{"compound": "hexagonal La2O3", "space_group": "P-3m1", "system": "C on La's site, net spin 0 μB at charge -1 and 1 μB at charge -2, in a metastable form at charge -1", "method": "DD-r²SCAN", "remark": "it has rearranged away from the named sites; one charge is never the lowest (negative U); the same atoms are lower as another defect; the host also self-traps holes; such values missed their lab check", "full width at half maximum of the emission band at 0 K for hole capture at charge -2 [eV]": 0.56}
{"compound": "gallium monoarsenide", "system": "point defect Fe_i, spin state with total moment 4 μB for defect charge +2 and 3 μB for defect charge +1, metastable form of the defect at charge +1", "method": "DD-r²SCAN", "remark": "such values missed their lab check", "0 K emission peak width (FWHM) for capture of a CBM electron by the +2 charge state [eV]": 0.12, "full width at half maximum of the emission band at 0 K for hole capture at charge +1 [eV]": 0.12}
{"compound": "diamond (carbon)", "system": "Be_C-Va_C, total magnetic moment 1 μB for q = +1 and 0 μB for q = 0", "method": "HISS", "remark": "such values missed their lab check", "0 K emission peak width (FWHM) for capture of a CBM electron by the +1 charge state [eV]": 0.29}
{"compound": "alpha-Al2O3", "space_group": "R-3c", "system": "C on Al's site next to a vacancy of O, net spin 0 μB at charge +3 and 1 μB at charge +2, in a metastable form at charge +2", "method": "DD-r²SCAN", "remark": "it has rearranged away from the named sites; one charge is never the lowest (negative U); an unsure charge correction; such values missed their lab check", "0 K emission peak width (FWHM) for capture of a CBM electron by the +3 charge state [eV]": 0.80, "full width at half maximum of the emission band at 0 K for hole capture at charge +2 [eV]": 0.84}
{"compound": "bixbyite In2O3", "space_group": "Ia-3", "system": "N on O's site, net spin 1 μB at charge 0 and 0 μB at charge -1", "method": "HISS", "remark": "the host also self-traps holes; such values missed their lab check", "full width at half maximum of the emission band at 0 K for hole capture at charge -1 [eV]": 0.47}
{"compound": "4H-SiC", "space_group": "P63mc", "system": "As on Si's site next to vanadium (V, which isn't a vacancy) on Si's site, on the hexagonal site of Si and the quasi-cubic site of Si, net spin 1 μB at charge +1 and 2 μB at charge 0", "method": "DD-r²SCAN", "remark": "such values missed their lab check", "0 K emission peak width (FWHM) for capture of a CBM electron by the +1 charge state [eV]": 0.42, "full width at half maximum of the emission band at 0 K for hole capture at charge 0 [eV]": 0.42}
{"compound": "germanium", "system": "S_Ge-Sn_Ge, total magnetic moment 0 μB for q = +2 and 1 μB for q = +1", "method": "HISS", "remark": "such values missed their lab check", "0 K emission peak width (FWHM) for capture of a CBM electron by the +2 charge state [eV]": 0.05, "full width at half maximum of the emission band at 0 K for hole capture at charge +1 [eV]": 0.06}
{"compound": "gallium mononitride", "system": "Mn_Ga-S_N, total magnetic moment 3 μB for q = +2 and 4 μB for q = +1", "method": "DD-r²SCAN", "remark": "the pair isn't bound at some charges; such values missed their lab check", "0 K emission peak width (FWHM) for capture of a CBM electron by the +2 charge state [eV]": 0.43}
{"compound": "ordered Hf0.5Zr0.5O2", "space_group": "#7", "system": "Va_O-Va_O, two O sites: 2 Hf + 2 Zr at d̄ = 2.19 Å, and 2 Hf + 2 Zr at d̄ = 2.19 Å, M = 0 μB (q = 0), 1 μB (q = -1), metastable at q = 0", "method": "DFT-HSE06", "remark": "one charge is never the lowest (negative U); the host also self-traps holes; such values missed their lab check", "full width at half maximum of the emission band at 0 K for hole capture at charge -1 [eV]": 0.45}
{"compound": "zinc-blende boron monoarsenide", "system": "point defect Bi_B, total magnetic moment 1 μB for q = +1 and 0 μB for q = 0", "method": "DFT-HSE06", "remark": "such values missed their lab check", "full width at half maximum of the emission band at 0 K for hole capture at charge 0 [eV]": 0.12}